Task: estimate the r²SCAN+rVV10 result for one triplet O2 molecule in amorphous SiO2 of ordinary density, built by bond switching (at one cell's lowest site, centred 2.81 Å from the nearest atom of the undisturbed glass, closest contact O to O 2.87 Å, at rest) (remark: the glass is a bond-switching model; the search can miss sites where the gas takes an electron or reacts; a structure isn't fully relaxed).
Answer: q_Bader(molecule) -0.02 e, ratio of the molecule's spin magnetic moment to its gas-phase value 0.99, molecular bond distance d_mol 1.222 Å, largest atomic displacement u_max (glass atoms only) 0.06 Å and strain energy stored in the glass 0.01 eV

Q: What does r²SCAN+rVV10 give for one H2 molecule in phosphosilicate glass with one P to eight Si (modelled as Si32P4O74) (at one cell's bottleneck, in a ring of 7 Si, 1 P and 8 O atoms, centred 2.16 Å from the nearest atom of the undisturbed glass, closest contact H to O 2.18 Å, at the transition state) (remark: the glass is a bond-switching model)?
A: The q_Bader(molecule) is 0.00 e, the molecular bond distance d_mol is 0.741 Å, the largest atomic displacement u_max (glass atoms only) is 0.33 Å and the strain energy stored in the glass is 0.18 eV.

Q: What does r²SCAN+rVV10 give for one H2O molecule in hydrogenated amorphous silicon-carbon alloy (a-SiC:H) with 42 at.% H (model composition Si40C44H60) (at the saddle point for passage through one cell's bottleneck, whose centre lies 1.56 Å from the closest atom of the undistorted glass network, closest approach 1.37 Å between H and H) (remark: the glass is a bond-switching model)?
A: The q_Bader(molecule) is -0.05 e, the longest molecular bond length is 0.975 Å, the largest atomic displacement u_max (glass atoms only) is 0.65 Å and the strain energy stored in the glass is 0.78 eV.

Q: What does r²SCAN+rVV10 give for one triplet O2 molecule in non-crystalline SiO2 with 1 mol of OH per 6 mol of Si (simulation cell Si36O75H6) (most stable site in a single supercell, center 2.93 Å from the nearest unperturbed host atom, shortest guest–host distance d(O–H) = 2.77 Å, static) (remark: the glass is a bond-switching model; the search can miss sites where the gas takes an electron or reacts)?
A: The q_Bader(molecule) is -0.02 e, the ratio of the molecule's spin magnetic moment to its gas-phase value is 0.99, the molecular bond distance d_mol is 1.224 Å, the largest atomic displacement u_max (glass atoms only) is 0.07 Å and the strain energy stored in the glass is 0.01 eV.

Q: What does r²SCAN+rVV10 give for one HF molecule in low-k organosilicate glass (SiCOH) with a 2:3 CH3:Si ratio (Si27C18O45H54 supercell) (transition state at a single cell's bottleneck: centre to nearest atom of the empty glass 1.49 Å, shortest guest–glass separation H···O 1.56 Å) (remark: the glass is a bond-switching model; what the saddle joins is unconfirmed; a lower path may be missing; the top is approximate, as no saddle converged)?
A: The q_Bader(molecule) is -0.05 e, the molecular bond distance d_mol is 0.964 Å, the largest atomic displacement u_max (glass atoms only) is 1.06 Å and the strain energy stored in the glass is 0.34 eV.

Task: estimate the r²SCAN+rVV10 result for one H2O molecule in silicon-rich hydrogenated amorphous silicon nitride (SiN:H) with 13% H (modelled as Si52N56H16) (at one cell's lowest site, centred 1.98 Å from the nearest atom of the undisturbed glass, closest contact H to H 1.79 Å, at rest) (remark: the glass is a bond-switching model; for the intact gas, which may also react with the glass).
Answer: q_Bader(molecule) -0.03 e, longest molecular bond length 0.991 Å, largest atomic displacement u_max (glass atoms only) 0.28 Å and strain energy stored in the glass 0.21 eV

Task: estimate the r²SCAN+rVV10 result for one HF molecule in amorphous hydrogenated carbon (a-C:H) containing 36 at.% hydrogen (C96H54 model) (at one cell's bottleneck, in a ring of 27 C atoms, centred 1.53 Å from the nearest atom of the undisturbed glass, closest contact H to H 1.69 Å, at the transition state) (remark: the glass is a bond-switching model).
Answer: q_Bader(molecule) -0.07 e, molecular bond distance d_mol 0.952 Å, largest atomic displacement u_max (glass atoms only) 0.63 Å and strain energy stored in the glass 0.44 eV

Q: What does r²SCAN+rVV10 give for one CO2 molecule in Si22C22O33H66 supercell representing low-k OSG (SiCOH) with one terminal methyl per Si (transition state at a single cell's bottleneck: centre to nearest atom of the empty glass 0.97 Å, shortest guest–glass separation O···H 2.51 Å) (remark: the glass is a bond-switching model; a lower path may be missing)?
A: The q_Bader(molecule) is -0.04 e, the longest molecular bond length is 1.171 Å, the largest atomic displacement u_max (glass atoms only) is 2.24 Å and the strain energy stored in the glass is 0.29 eV.